First-principles data

CuBaPS4 (I-4, #82), +4.5% biaxial strain in the (001) plane by HSE06 -> calculated energy band gap 3.42 eV
Al5NiWTi (P2, #3) by r2SCAN -> V/N 14.5 A^3/atom
AlIn3P3As (P3m1, #156), -0.75% biaxial strain in the (0001) plane by PET-MAD-S 1.6+D3(BJ) (machine-learned potential) -> strain energy Es 1.272 meV atom⁻¹, direction-averaged in-plane stress σip (positive for tension) -1.115 GPa
NiPt2Zr3Ge3 (P3m1, #156) by PBEsol -> average electron effective mass 1.11 m0
CdZnTe2 (P-4m2, #115), -3% uniaxial strain along [110] by PET-OMat-S (machine-learned potential) -> V/N 32.6 A^3/atom
Ag2SiTe3 (Imm2, #44) by r2SCAN -> ΔEf -0.08 eV/atom
cobalt monogermanide (F-43m, #216) by HSE06 (remark: doubtful: it includes the strain energy of another functional's geometry) -> relative energy vs. the C2/m polymorph 826.1 meV atom⁻¹
NbS2 (P42/mnm) by r2SCAN -> DOS near EF (about ±0.2 eV) 0.493 states/eV per atom